Simulation summary

| Formula | Space group | System | Method | Remark | Substitution energy [eV] |
|---|---|---|---|---|---|
| Au2Cu3Zn3 | Pmmm | cadmium-for-copper substitution (next to 4 Au, 4 Cu and 4 Zn), 1 in 12 | HSE06 | - | 0.17 |
| rock-salt GaTe | - | antimony-for-gallium substitution, 1 in 16 | PBEsol | doubtful | 0.45 |
| O5Ru2 | C2/c | nitrogen-for-oxygen substitution (site 3 of 3), 1 in 20 | LDA | doubtful: it includes the strain energy of another functional's geometry | 2.68 |
| Ba7In3O2 | P2/m | yttrium-for-barium substitution (site 3 of 4), 1 in 14 | PET-MAD-S 1.6 (machine-learned potential) | - | 0.04 |
| HfO3Sr | Cmcm | ruthenium-for-strontium substitution (4-fold site), 1 in 8 | AM05 | - | 9.08 |
| D019 GaMn3 | - | vanadium-for-gallium substitution, 1 in 6 | PBEsol | not the ground state; doubtful | -0.05 |
| Al3AsSb2 | Pm | silicon-for-aluminum substitution (site 4 of 6), 1 in 12 | rSCAN | doubtful: it includes the strain energy of another functional's geometry | 1.86 |
| Hg4SSe3 | Pmm2 | As substituting for Se (site 1 of 2), 1 in 12 | WC | doubtful: it includes the strain energy of another functional's geometry | 1.05 |